First-principles data

monoclinic Ca2O2Cl3 [C2/m]
functional: r2SCAN
a: 12.40 Å
lattice constant b: 4.040 Å
c: 6.165 Å
density: 2.376 g/cm^3
mean nearest-neighbour (NN) spacing: 2.239 Å
conventional unit cell angle β: 98.51 degrees

rhombohedral SnHg2ZnTe4 [R3m]
functional: HSE06
calculated bandgap: 0.78 eV